According to DFT (r2SCAN), Y2Au4CdIn (space group P4/mmm) has an absorptive part of the interband relative permittivity at 0.5 eV of 75, an absorptive part of the interband relative permittivity at 0.75 eV of 50, an absorptive part of the interband relative permittivity at 1 eV of 35, an absorptive part of the interband relative permittivity at 1.25 eV of 26, an absorptive part of the interband relative permittivity at 1.5 eV of 20 and an absorptive part of the interband relative permittivity at 2 eV of 8.9.

According to DFT (r2SCAN), (NH4)2Ge7O15 (space group C2/c) has an E_f of -1.4 eV/atom.

At the DFT (r2SCAN) level, Na4MoO2N2 (space group P-1) shows a pressure coefficient of the band gap dE_g/dP of 45.8 meV/GPa, a theoretical ∂Eg/∂(ln V) of -2.43 eV, a theoretical hydrostatic deformation potential of the lowest direct gap (dE/d ln V) of -2.57 eV and a bulk modulus (K) of 53.2 GPa.

At the DFT (r2SCAN) level, La2MgAg4Sn3 (space group P-4m2) shows a La 5d contribution to N(EF) in states per eV per La atom of 0.73, a La 4f contribution to N(EF) in states per eV per La atom of 0.087, an Ag 4d contribution to N(EF) in states per eV per Ag atom of 0.055, a Sn 5s contribution to N(EF) in states per eV per Sn atom of 0.017 and a Sn 5p contribution to N(EF) in states per eV per Sn atom of 0.37.

At the r²SCAN+rVV10 level, LaSb2P (space group Pm) shows a Bader partial charge averaged over La sites of 1.67 e, a Bader partial charge averaged over Sb sites of -0.23 e and a Bader partial charge averaged over P sites of -1.21 e.

According to DFT (r2SCAN), Pd15Ga4Bi (space group P4/mmm) has an atomic volume of 15 Å3/atom.

At the r²SCAN+rVV10 level, Al(SeH)Se (space group Pma2) shows an unsigned quadrupole coupling constant (QCC) of H of 0.083 MHz and a maximum hydrogen nuclear quadrupole resonance (NQR) frequency of 0.063 MHz.

At the DFT (r2SCAN) level, Ca3La2Ag9 (space group C222) shows an occupation n_5d per La atom of 2.4, a lanthanum 5d band centre (filled states only, Fermi level at zero) of -1.95 eV, an occupation n_4f per La atom of 0.1, a lanthanum 4f band centre (filled states only, Fermi level at zero) of -1.61 eV, an occupation n_4d per Ag atom of 9.8 and a silver 4d band centre (filled states only, Fermi level at zero) of -5.05 eV.

At the DFT (r2SCAN) level, BaMg2Zn9 (space group R-3m) shows a ρλ figure of merit along the worst transport axis of 26.1 ×10⁻¹⁶ Ω m².

At the hybrid DFT (HSE06) level, CsSrAlSe3 (space group Cmcm) shows a theoretical VBM–CBM gap of 2.6 eV.

At the r²SCAN+rVV10 level, BaSrAuAl (space group R3m) shows a shortest Au–Al bond length of 2.61 Å, a shortest Sr–Au bond length of 3.32 Å and a shortest Ba–Al bond length of 3.47 Å.

According to DFT (r2SCAN), SrLa4Mg5 (space group P4/mmm) has a plasma frequency of 2.64 eV, a vF,rms of 3.21 ×10⁵ m/s, an electrical resistivity times electron MFP of 26.5 ×10⁻¹⁶ Ω m², a lowest free-carrier plasma energy of 2.48 eV, a largest principal plasma frequency of 2.71 eV and a ρ0λ along the best axis of 24.2 ×10⁻¹⁶ Ω m².

According to r²SCAN+U, Li4Mn3Fe3Te2O16 (space group Cm) has a magnetic moment of 0.0 Bohr magnetons per atom.

According to DFT (r2SCAN), HfTi2Ni2Pd2As4 (space group Pm) has an occupation n_4d per Pd atom of 9.1, a palladium 4d band centre (filled states only, Fermi level at zero) of -4.17 eV, an occupation n_4s per As atom of 1.6, an arsenic 4s band centre (filled states only, Fermi level at zero) of -12.26 eV, an occupation n_4p per As atom of 3.8 and an arsenic 4p band centre (filled states only, Fermi level at zero) of -4.41 eV.

At the DFT (r2SCAN) level, YbNi (space group Pnma) shows a Bader partial charge averaged over Yb sites of 1.23 e and a Bader partial charge averaged over Ni sites of -1.23 e.

According to r²SCAN+U, MnFeTi2O6 (space group P1) has a conduction-band effective mass 26° off the ac-plane normal of 3.8 mₑ, an electron effective mass me* (44° off the b-axis) of 6.4 mₑ and a me* at 25° from c of 9.2 mₑ.